Relaxed structures from a DFT study of N on O's site near the interface of Al2O3 on Al0.25Ga0.75N(0001)

They can include metastable forms and reference structures, such as a clean host or a free molecule. Learned potentials proposed many of the starting structures, and made any amorphous part.

A periodic cell (Al142Ga112H8N151O157, charge +1), relaxed in HSE06:
570
Lattice="11.037 11.47 0 -11.92 11.47 0 -0.3357 -0.4538 23.5157" pbc="T T T"
N -8.441 12.342 0.026
N 3.037 12.361 0.013
N -6.366 14.647 0.042
N 5.123 14.65 0.042
N 2.511 3.995 0.132
N -0.545 4.796 0.123
N -3.657 5.497 0.065
N 0.784 10.095 0.066
N 2.076 15.476 0.112
N -0.982 16.26 0.135
N -4.097 16.96 0.075
N 0.351 21.55 0.071
N 0.348 1.679 0.207
N 4.699 6.29 0.204
N -4.58 8.592 0.18
N 6.906 8.596 0.191
N -0.098 13.154 0.206
N -3.211 13.868 0.167
N 8.274 13.871 0.158
N 4.245 17.758 0.209
N 1.722 7.083 0.285
N -1.458 7.846 0.328
N -7.551 9.32 0.251
N 3.933 9.334 0.256
N -2.384 10.922 0.329
N 9.103 10.92 0.327
N -5.4 11.632 0.322
N 6.085 11.635 0.321
N 1.277 18.549 0.293
N -1.897 19.312 0.345
Al -6.763 12.922 0.737
Al 4.722 12.93 0.728
Ga -9.748 13.644 0.734
Ga 1.73 13.653 0.723
Ga -4.588 15.184 0.701
Ga 6.896 15.19 0.689
Ga -1.01 3.006 0.758
Ga 4.299 4.468 0.775
Ga 1.206 5.257 0.812
Ga -1.926 6.001 0.81
Ga -4.959 6.763 0.779
Ga -8.924 10.616 0.773
Ga 2.551 10.629 0.76
Ga -0.54 11.34 0.81
Ga -1.456 14.47 0.768
Ga 3.867 15.931 0.773
Ga 0.772 16.723 0.819
Ga -2.364 17.467 0.825
Ga -5.398 18.238 0.788
Ga -0.975 22.807 0.811
Al 3.474 7.577 0.85
Ga 0.34 8.353 0.852
Ga -2.832 9.092 0.9
Ga 8.65 9.098 0.91
Al -5.832 9.833 0.861
Al 5.651 9.84 0.865
Al -3.653 12.186 0.891
Al 7.833 12.191 0.884
Al 3.028 19.04 0.86
Ga -0.101 19.818 0.869
N -0.966 2.97 2.71
N 4.31 4.492 2.731
N -4.966 6.799 2.735
N 6.517 6.799 2.74
N 3.394 7.561 2.737
N -5.829 9.891 2.748
N -8.933 10.667 2.73
N 2.545 10.67 2.721
N -6.756 12.866 2.677
N 4.725 12.864 2.673
N -9.77 13.639 2.707
N 1.706 13.641 2.699
N -1.412 14.439 2.716
N -4.531 15.196 2.693
N 6.951 15.197 2.688
N 3.867 15.96 2.73
N 2.95 19.03 2.743
N 1.234 5.304 2.763
N -1.874 6.014 2.763
N 0.386 8.307 2.793
N -2.763 9.091 2.815
N 8.719 9.091 2.824
N 5.655 9.891 2.75
N -0.538 11.371 2.752
N 10.945 11.369 2.753
N -3.687 12.153 2.766
N 7.797 12.153 2.762
N 0.792 16.771 2.767
N -2.316 17.481 2.773
N -0.055 19.776 2.805
Ga 3.863 9.367 3.348
Al -5.424 11.652 3.342
Al 6.059 11.653 3.338
Al -8.481 12.401 3.343
Al 2.997 12.402 3.336
Ga -6.289 14.665 3.328
Ga 5.194 14.664 3.32
Ga 2.104 15.444 3.35
Ga 0.362 1.697 3.358
Ga 2.544 3.977 3.35
Ga -0.534 4.749 3.382
Ga -3.653 5.504 3.356
Ga 4.748 6.285 3.359
Al 1.678 7.046 3.377
Ga -1.416 7.807 3.381
Ga -4.533 8.579 3.405
Ga 6.948 8.579 3.411
Ga -7.616 9.364 3.357
Ga 0.803 10.116 3.396
Ga -2.321 10.889 3.394
Ga 9.161 10.891 3.397
Ga -0.08 13.166 3.358
Ga -3.192 13.945 3.36
Ga 8.29 13.947 3.352
Ga -0.975 16.215 3.39
Ga -4.095 16.973 3.366
Ga 4.305 17.753 3.358
Al 1.236 18.514 3.385
Ga -1.857 19.276 3.392
Ga 0.362 21.585 3.406
N 6.09 11.647 5.239
N -5.395 11.651 5.242
N 0.322 1.723 5.316
N -2.687 2.478 5.311
N 2.554 3.98 5.303
N -0.543 4.71 5.341
N -3.66 5.546 5.309
N -6.68 6.315 5.316
N 4.804 6.315 5.316
N 1.674 7.037 5.277
N -1.436 7.839 5.332
N -7.634 9.386 5.306
N 3.849 9.385 5.3
N 0.832 10.126 5.341
N -2.3 10.839 5.344
N 9.183 10.839 5.35
N -8.507 12.37 5.259
N 2.97 12.367 5.255
N -0.121 13.192 5.316
N -3.132 13.947 5.316
N -6.269 14.687 5.284
N 5.211 14.685 5.278
N 2.109 15.446 5.3
N -0.985 16.176 5.348
N -4.1 17.014 5.319
N 1.23 18.505 5.281
N -1.875 19.307 5.342
N -4.484 8.564 5.354
N 6.998 8.561 5.361
N -10.646 10.127 5.35
Ga 2.107 2.196 5.947
Al -0.965 2.961 5.943
Ga -4.053 3.735 5.912
Ga 4.33 4.508 5.899
Ga -1.866 6.028 5.919
Al -4.94 6.807 5.906
Al 6.541 6.806 5.916
Ga -8.045 7.582 5.925
Ga 3.439 7.581 5.919
Ga 0.356 8.327 5.936
Al -2.736 9.086 5.928
Al 8.746 9.086 5.934
Ga -5.839 9.87 5.912
Ga 5.643 9.867 5.913
Al -8.919 10.636 5.928
Al 2.56 10.629 5.918
Ga -3.627 12.15 5.923
Ga 7.855 12.153 5.921
Ga -6.736 12.903 5.905
Ga 4.745 12.898 5.892
Ga 1.664 13.664 5.946
Al -1.41 14.427 5.949
Ga -4.498 15.204 5.922
Ga 3.885 15.975 5.891
Ga -2.305 17.495 5.93
Ga -0.082 19.796 5.946
Ga -0.078 -0.078 5.966
Ga 1.232 5.256 5.952
Ga -0.523 11.386 5.958
Ga 0.791 16.724 5.954
N 4.295 4.5 7.843
N -4.925 6.811 7.792
N 6.559 6.807 7.805
N -2.706 9.101 7.824
N 8.778 9.1 7.831
N -8.893 10.618 7.827
N 2.588 10.601 7.819
N 4.744 12.913 7.843
N 3.844 15.965 7.834
N -0.032 -0.044 7.924
N 2.082 2.238 7.925
N -0.959 2.912 7.854
N -4.019 3.704 7.864
N 1.273 5.23 7.931
N -1.841 6.015 7.861
N -8.033 7.625 7.882
N 3.457 7.621 7.875
N 0.369 8.315 7.887
N -5.876 9.881 7.857
N 5.61 9.873 7.863
N -0.479 11.416 7.916
N -3.618 12.176 7.88
N 7.867 12.18 7.88
N -6.741 12.927 7.857
N 1.639 13.701 7.929
N -1.406 14.374 7.861
N -4.463 15.174 7.874
N 0.832 16.698 7.927
N -2.275 17.482 7.873
N -0.065 19.786 7.897
Ga -6.698 6.3 8.404
Ga 4.787 6.3 8.423
Ga -4.499 8.623 8.43
Ga 6.99 8.617 8.44
Ga 5.209 14.706 8.423
Al 0.355 1.703 8.534
Al -2.706 2.454 8.454
Al 2.596 3.978 8.485
Ga -0.55 4.724 8.504
Ga -3.617 5.527 8.461
Ga 1.702 7.055 8.51
Ga -1.401 7.796 8.501
Al -7.603 9.389 8.464
Al 3.882 9.377 8.466
Ga -10.644 10.097 8.54
Ga 0.831 10.094 8.531
Ga -2.266 10.888 8.496
Ga 9.219 10.891 8.493
Ga -5.402 11.667 8.496
Ga 6.087 11.661 8.49
Ga -8.502 12.402 8.513
Ga 2.982 12.385 8.486
Al -0.094 13.157 8.529
Al -3.159 13.917 8.459
Ga -6.267 14.712 8.454
Al 2.147 15.449 8.488
Ga -0.979 16.186 8.507
Ga -4.051 16.992 8.473
Ga 1.253 18.514 8.531
Ga -1.833 19.266 8.511
N -2.669 2.475 10.339
N -6.677 6.278 10.32
N 4.818 6.283 10.348
N -3.135 13.931 10.345
N 2.686 3.995 10.401
N -3.64 5.541 10.411
N -1.389 7.763 10.449
N -4.514 8.709 10.363
N 6.986 8.698 10.381
N -7.599 9.437 10.359
N 3.894 9.413 10.367
N -2.235 10.889 10.444
N 9.254 10.892 10.44
N 5.196 14.737 10.357
N -6.274 14.753 10.398
N 2.232 15.456 10.415
N -4.067 17.005 10.423
N 0.34 1.709 10.486
N -0.574 4.709 10.478
N 1.73 7.033 10.49
N 0.885 10.044 10.5
N -10.593 10.054 10.509
N -5.438 11.685 10.451
N 6.06 11.67 10.453
N 2.972 12.347 10.454
N -8.52 12.383 10.487
N -0.109 13.147 10.48
N -0.998 16.149 10.471
N 1.279 18.482 10.521
N -1.813 19.23 10.457
Ga -4.043 3.721 10.906
Ga 1.261 5.207 10.9
Ga -7.947 7.614 10.937
Ga -4.472 15.193 10.949
Al -0.992 2.946 11.043
Al 4.419 4.569 11.001
Ga -4.945 6.876 10.952
Ga 6.56 6.869 10.964
Ga 3.536 7.599 10.97
Ga -2.704 9.112 10.992
Ga 8.803 9.112 10.993
Al -5.856 9.921 10.976
Al 5.638 9.904 10.977
Ga 7.877 12.162 11.049
Ga -6.76 12.995 11.031
Ga 4.727 12.977 10.994
Ga 1.689 13.674 10.997
Al -1.453 14.386 11.011
Al 3.983 16.03 10.965
Ga 0.812 16.658 10.984
Ga 2.118 2.247 11.068
Ga 0.367 8.257 11.141
Al -8.892 10.622 11.116
Al 2.591 10.597 11.103
Ga -11.937 11.325 11.142
Ga -3.621 12.149 11.068
Ga -1.916 6.016 11.168
Ga -0.47 11.285 11.17
Ga -2.326 17.457 11.158
Ga -0.061 19.733 11.174
H -3.631 12.132 12.605
H 7.91 12.183 12.589
O 1.178 4.992 12.733
O 6.755 7.312 12.744
O -4.796 7.375 12.707
O -7.451 7.552 12.698
O 5.41 9.871 12.724
O -6.075 9.952 12.726
O 6.931 14.839 12.739
O 4.367 16.234 12.725
O 3.967 7.478 12.767
O -2.348 8.976 12.813
O 4.365 13.478 12.808
O -1.498 14.366 12.837
O -4.505 14.909 12.812
O -7.162 16.233 12.778
O 0.638 16.379 12.833
O -2.747 20.507 12.834
O -1.039 2.981 12.874
O -8.831 10.848 12.915
O 2.655 10.783 12.906
O -7.108 13.528 12.863
O 1.507 13.77 12.942
O 1.927 2.438 13.007
O -2.434 6.117 13.006
O -0.191 10.745 12.983
O -11.647 10.867 12.97
O 0.268 7.883 13.051
N -2.704 17.508 13.08
O -0.135 19.455 13.094
Al 0.139 14.8 13.517
Al -3.254 7.666 13.552
Al 5.285 14.85 13.602
Al -3.632 19.194 13.582
Al -2.693 2.855 13.743
Al 0.543 3.561 13.684
Al -6.07 8.335 13.671
Al 5.414 8.262 13.692
Al -6.163 14.891 13.655
Al 3.665 17.576 13.695
Al 4.019 6.052 13.807
Al 0.845 6.374 13.791
Al -7.258 10.74 13.818
Al 4.231 10.676 13.814
Al -3.08 14.421 13.842
Al -0.855 9.22 13.932
Al 2.971 13.553 13.936
O -1.457 17.284 13.871
Al 0.293 17.841 13.894
Al -1.211 20.849 13.869
Al -8.526 13.663 13.982
Al 1.18 11.156 14.191
Al -10.281 11.281 14.198
O 2.094 17.706 14.433
O -0.359 5.366 14.606
O -3.19 12.797 14.62
O 8.264 12.756 14.617
O 2.435 6.186 14.652
O -4.469 8.591 14.738
Al -2.143 5.704 14.797
O 6.974 8.563 14.774
O -6.358 11.901 14.816
O 5.1 11.863 14.797
O 3.714 14.94 14.807
O -6.305 6.813 14.864
O 5.17 6.756 14.902
O -7.215 9.314 14.851
O 4.291 9.271 14.865
O -7.68 14.986 14.902
O -1.884 7.603 14.995
O -8.808 12.221 15.015
O 2.655 12.153 15.009
Al -2.842 17.234 15.046
O 0.443 0.867 15.078
O -2.451 3.958 15.052
O 0.756 9.653 15.12
O -1.976 10.209 15.101
O 9.537 10.211 15.116
O 0.02 12.266 15.067
O -5.083 14.436 15.12
O 6.26 14.373 15.069
O -2.581 19.084 15.144
O 0.321 21.238 15.122
Al -1.735 11.926 15.242
O -2.557 15.453 15.205
Al 9.735 11.945 15.275
O 0.178 14.808 15.26
O 0.876 3.39 15.426
Al 6.609 12.548 15.416
Al -4.834 12.55 15.426
O -3.948 5.855 15.55
Al 8.055 9.528 15.829
Al -3.438 9.553 15.831
O -4.491 17.212 15.798
O 0.115 17.479 15.779
Al -4.951 7.261 15.989
Al 6.486 7.271 16.06
Al -3.998 4.14 16.168
Al -0.88 15.995 16.152
Al 1.817 17.768 16.161
Al -0.12 4.765 16.338
Al 4.065 12.223 16.347
Al 2.343 6.369 16.423
O -4.179 11.028 16.39
O 7.303 11.009 16.377
Al -7.406 12.224 16.359
Al -4.606 15.534 16.444
Al -7.512 8.983 16.52
Al 0.1 13.383 16.548
Al 3.842 15.337 16.537
Al 0.546 1.966 16.58
Al 4.015 9.035 16.552
O 2.501 8.116 16.724
Al -7.644 15.314 16.656
O 1.953 19.5 16.663
Al 0.512 20.632 16.745
O -1.169 1.297 16.8
O -1.735 5.695 16.831
Al 0.971 9.112 16.775
O -1.614 12.764 16.771
O 0.724 6.183 16.861
Al -1.841 7.474 16.909
O -2.136 17.215 16.889
O -3.499 8.19 16.978
O -5.751 12.817 17.021
O 5.706 12.782 17.015
Al -2.377 18.985 17.017
O 7.898 8.235 17.081
O 3.357 13.742 17.132
O -6.203 7.937 17.186
O 5.251 7.918 17.242
O -8.121 13.709 17.186
O 5.421 15.886 17.192
O 2.651 16.579 17.166
O 3.226 5.127 17.31
O -0.693 8.791 17.3
O -7.56 10.635 17.269
O 3.939 10.66 17.293
O -1.118 20.206 17.327
O -6.092 15.794 17.399
O -0.624 14.897 17.534
O -0.223 3.432 17.559
O -3.024 3.71 17.662
O -3.415 15.176 17.726
Al -4.76 11.743 17.919
Al 6.722 11.73 17.904
Al -1.899 2.396 17.952
O -10.434 12.818 18.035
O 1.042 12.793 17.986
Al -2.314 13.828 17.97
O -9.949 9.806 18.34
O 1.543 9.808 18.363
Al -2.428 5.251 18.555
O -3.443 12.568 18.649
O 8.023 12.57 18.638
Al -2.87 16.719 18.635
Al 2.843 13.712 18.825
O -1.778 7.134 18.865
Al -6.447 7.567 18.903
Al -8.691 13.692 18.862
O -2.262 18.584 18.915
Al 5.021 7.582 18.972
Al -1.225 9.209 18.977
Al 5.411 16.006 19.012
Al -1.637 20.727 19.002
O -5.603 10.693 19.061
O 5.895 10.68 19.064
Al -10.407 11.39 19.112
Al 1.06 11.389 19.099
O 2.073 3.6 19.23
O -7.789 8.704 19.206
O -2.823 10.022 19.216
O 8.68 10.026 19.226
Al -7.424 10.544 19.191
Al 4.071 10.572 19.213
O -0.656 10.925 19.189
O 1.654 15.065 19.196
Al -6.106 16.008 19.227
Al 2.416 16.711 19.179
O 4.136 17.369 19.204
O 1.116 18.023 19.182
O -1.087 22.423 19.187
Al 0.241 3.376 19.346
Al 2.866 5.232 19.273
O 3.709 8.739 19.276
Al -0.173 14.838 19.335
O 4.585 5.925 19.352
O 1.644 6.575 19.37
O -0.968 2.085 19.486
O -0.869 4.856 19.498
Al 1.911 8.38 19.537
O -8.549 11.966 19.472
O 2.94 11.999 19.463
O -1.371 13.533 19.477
O 4.346 14.647 19.527
O -1.29 16.319 19.492
Al 1.457 19.827 19.487
O -3.997 5.124 19.558
Al -2.095 11.852 19.581
Al 9.377 11.882 19.57
O -7.191 14.625 19.613
O -4.42 16.582 19.613
Al -0.22 6.584 19.704
Al -4.4 9.589 19.713
Al 7.1 9.578 19.707
Al -0.695 18.054 19.741
O -5.037 8.006 19.79
O 6.464 7.995 19.815
O 0.091 8.439 19.964
O -0.353 19.897 19.963
O -10.352 11.086 21.024
O 1.123 11.133 21.016
O 2.541 16.558 21.136
O 0.508 3.53 21.226
O 3 5.034 21.198
O -7.53 10.491 21.174
O 3.965 10.539 21.187
O -5.229 13.477 21.243
O 6.258 13.481 21.23
O 0.088 15.009 21.21
O -9.455 8.53 21.317
O -2.659 11.997 21.297
O 8.827 11.999 21.294
O 2.022 8.598 21.352
O -8.579 13.638 21.447
O 2.942 13.689 21.416
Al 4.77 14.328 21.422
O -6.158 16.148 21.392
O 5.302 16.161 21.416
O -2.576 3.778 21.476
Al -3.93 5.046 21.508
O -0.697 6.292 21.463
O -4.277 9.665 21.483
O 7.22 9.665 21.482
Al 2.721 11.853 21.548
Al -6.739 14.289 21.469
O -3 15.232 21.489
O -1.143 17.749 21.48
O -3.494 6.842 21.595
O -6.691 7.541 21.582
O 4.793 7.562 21.605
O -1.489 9.198 21.626
Al 0.448 9.527 21.634
Al -8.764 11.812 21.563
Al -4.349 16.511 21.555
O -3.93 18.309 21.623
O -1.917 20.659 21.631
Al 0.02 20.963 21.647
Al -0.92 4.472 21.725
Al 1.782 15.047 21.743
Al -1.345 15.921 21.75
Al 2.199 3.544 21.766
Al -4.891 7.984 21.751
Al 6.597 7.993 21.763
Al -3.613 13.505 21.793
Al 7.873 13.515 21.781
Al 4.429 5.817 21.853
Al -7.844 8.894 21.903
Al 3.645 8.933 21.905
Al 3.977 17.279 21.862
Al -1.885 7.461 22.019
Al -2.768 10.388 22.026
Al 8.724 10.393 22.023
Al -2.328 18.931 22.042
H 0.004 1.206 22.704
H -0.442 12.678 22.703
H 1.357 6.651 22.782
H -5.704 11.157 22.814
H 5.778 11.162 22.813
H 0.915 18.12 22.79
